At the RPBE level, an ordered alloy with B substituting for 1 of 16 Si atoms in Si (Fd-3m, no. 227) (neutral Si15B cell of symmetry F-43m) shows an average cell edge a reduced to the host unit cell of 5.394 angstrom.